Simulation summary

compound  space group  functional  remark  formation energy [eV per atom]
C3HfTi3  Cmcm, no. 63  DFT (LDA)  doubtful: it includes the strain energy of another functional's geometry  -0.81
Al2AsBP2  P3m1, no. 156  WC  -  -0.28
CoFe2Si  Fm-3m, no. 225  RPA@PBEsol  doubtful: it includes the strain energy of another functional's geometry  -0.15
ordered Sc0.2Al0.4Ga0.4N  I-4m2, no. 119  LAK  doubtful: it includes the strain energy of another functional's geometry  -1.21